First-principles data

| formula | symmetry | system | functional | remark | result |
|---|---|---|---|---|---|
| RbCuSi2 | P42/mmc | - | DFT-r2SCAN | doubtful: two programs disagree under PBEsol | average volume per atom 41.3 Å3/atom |
| Eu3HgSTe3 | R3m | under biaxial strain of +1% in the (11-20) plane | DFT-PBEsol | - | density of states within about 0.2 eV of the Fermi energy 1.894 states/eV per atom; electron spin polarization in an energy window around EF 92.00 %; largest on-site spin moment 6.799 μ_B; strain-induced change in total energy 1.250 meV/atom; average in-plane normal stress (+ tensile, − compressive) 0.667 GPa |
| Mg2Sc2Ta | I4/mmm | - | DFT-HSE06 | - | calculated energy band gap 0.00 eV |
| Sc3InGa2Al4As10 | C2 | - | DFT-PBEsol | - | harmonic average of the effective mass of holes over crystal directions 0.551 m_0 |
| SrPtF6 | Fm-3m | - | GLLB-SC | doubtful | harmonic average of the effective mass of holes over crystal directions 5.491 m_0 |
| Al2Si4Se11 | P-1 | - | r²SCAN+D3(BJ) | - | heat of formation -0.49 eV atom⁻¹ |
| HfTi2Se6 | C2/m | - | rev-vdW-DF2 | - | average volume per atom 22.6 Å3/atom |
| Ti4P5 | I4/m | - | N12 | doubtful: it includes the strain energy of another functional's geometry | heat of formation -0.93 eV atom⁻¹ |
| Y4RuNi3 | I4/mmm | under biaxial strain of -1.5% in the (001) plane | SevenNet-0 (machine-learned potential) | - | average volume per atom 19.4 Å3/atom |
| NpH2 | Fm-3m | under biaxial strain of +0.8% in the (001) plane | DFT-HSE06 | not the ground state; doubtful: the cells may be in different spin or electronic states, so their differences needn't come from the stated change | strain-induced change in total energy -4.885 meV/atom; average in-plane normal stress (+ tensile, − compressive) -0.673 GPa |
| PuNi2Si2 | I4/mmm | - | MACE-MPA-0 (machine-learned potential) | - | heat of formation -0.70 eV atom⁻¹ |
| Ir3CuAl3 | R3m | - | OFR2 | - | density of states within about 0.2 eV of the Fermi energy 0.629 states/eV per atom |